DFT results

1. Hf(NH3)I2* → HfI2* + NH3* on Hf/N-terminated HfN(100): r2SCAN+rVV10//rev-vdW-DF2 (remark: this method puts whole depositions too far uphill) reaction energy with each species adsorbed separately -0.13 eV
2. amorphous In-Zn mixed oxide with a molar In-to-Zn ratio of 5:1, O atom (bonded to 3 In; 3.92 Å from the defect) at interstitial H (charge -1; as H on metal; nearest metals In at 1.8 Å, In at 2.2 Å, In at 2.8 Å, In at 3.0 Å and In at 3.3 Å): HSE06 on r2SCAN geometries (remark: such values missed their lab check; a learned potential made the glass; the structure isn't a minimum in HSE06; usually not the lowest form at this charge) electric quadrupole coupling constant C_Q of the O-17 nucleus 3.00 MHz